Computed values

At the optB88-vdW level, tetragonal platinous sulfide ((001)-plane biaxial strain: +2%) shows a strain energy Es of 7.402 meV atom⁻¹ and a mean biaxial stress (tension positive) of 2.964 GPa.

According to DFT (PBE), Cd4Se3Te (P3m1) (+1.2% biaxial strain in the (0001) plane) has a strain energy Es of 1.709 meV atom⁻¹ and a mean biaxial stress (tension positive) of 0.849 GPa.

At the PET-OMat-S (machine-learned potential) level, RhRu2 (Cmcm) (-1.6% strain applied along the [100] axis) shows a strain energy Es of 4.786 meV atom⁻¹ and an applied uniaxial stress (σ > 0 for tension) of -7.099 GPa.

According to PBE+D3(BJ), CuAg3I4 (P-43m) ((110)-plane biaxial strain: +2.4%) (remark: doubtful: it includes the strain energy of another functional's geometry) has a strain energy Es of 12.53 meV atom⁻¹.

At the GFN1-xTB (tight binding) level, Al3PAs2 (P3m1) ((0001)-plane biaxial strain: +1%) shows a strain energy Es of 1.844 meV atom⁻¹ and a mean biaxial stress (tension positive) of 1.347 GPa.

At the PET-OMat-S (machine-learned potential) level, PtPdNi2Si4 (Pm) (-1.6% biaxial strain in the (001) plane) shows a strain energy Es of 5.084 meV atom⁻¹ and a mean biaxial stress (tension positive) of -3.800 GPa.

According to DFT (PBE), 24R-carborundum ((10-10)-plane biaxial strain: +0.8%) has a strain energy Es of 2.164 meV atom⁻¹ and a mean biaxial stress (tension positive) of 4.155 GPa.

According to PBE+D3(BJ), cuprite red copper oxide (+3% (111) biaxial strain, out-of-plane dimension fixed) (remark: doubtful: it includes the strain energy of another functional's geometry) has a strain energy Es of 22.08 meV atom⁻¹.